Simulation summary

Q: What does PBEsol on HSE06 geometries give for a missing arsenic atom in AsGa (charge 0, spin 1/2, about Cs symmetry, nucleus: As with 4 Ga at 2.44 to 2.51 Å, 5.99 Å from the atom with the most spin, mean of 2 alike) (remark: this charge is never the stable one; the isotropic part lacks core polarization; in a test radical the isotropic part was over 25% off the all-electron value)?
A: The isotropic ⁷⁵As hyperfine coupling a is 119 MHz and the axial ⁷⁵As hyperfine coupling b (A∥ = a + 2b) is 6.23 MHz.

Task: estimate the PBEsol on HSE06 geometries result for an arsenic–vacancy defect pair (As_Si–V_C) in 4H-CSi (4H polytype, charge 0, spin 1/2, on the hexagonal site of Si and the quasi-cubic site of C, about Cs symmetry, nucleus: As with 3 C at 1.97 to 2.01 Å, part of the defect, 3.07 Å from the atom with the most spin) (remark: the isotropic part lacks core polarization; in a test radical the isotropic part was over 25% off the all-electron value).
Answer: isotropic ⁷⁵As hyperfine coupling a 15.6 MHz and axial ⁷⁵As hyperfine coupling b (A∥ = a + 2b) -3.45 MHz

Task: estimate the DFT-HSE06 result for an arsenic–zinc defect pair (As_Si–Zn_Si) in Si (charge 0, spin 1/2, about Cs symmetry, nucleus: As with 3 Si at 2.39 Å and 1 Zn at 2.45 Å, part of the defect, 3.93 Å from the atom with the most spin) (remark: the isotropic part lacks core polarization; in a test radical the isotropic part was over 25% off the all-electron value).
Answer: isotropic ⁷⁵As hyperfine coupling a -21.8 MHz and axial ⁷⁵As hyperfine coupling b (A∥ = a + 2b) 2.10 MHz

Q: What does DD-PBE0 on HSE06 geometries give for an arsenic–boron defect pair (As_Si–B_Si) in α-quartz O2Si (charge -1, spin 1/2, about C1 symmetry, nucleus: As with 4 O at 1.75 to 1.89 Å, part of the defect and with the most spin) (remark: this charge is never the stable one; the isotropic part lacks core polarization)?
A: The isotropic ⁷⁵As hyperfine coupling a is 3802 MHz and the axial ⁷⁵As hyperfine coupling b (A∥ = a + 2b) is 93.7 MHz.